When ReFr2F7 (C2/c, #15) is calculated with DFT-r2SCAN, the net magnetic moment μ is 0.2 Bohr magnetons per atom.